| crystal | symmetry | method | calculated least direct gap [eV] | calculated band gap with spin-orbit coupling [eV] |
|---|---|---|---|---|
| monoclinic potassium sodium indium bromide K2NaInBr4 | P2/m | HSE | 3.76 | 3.60 |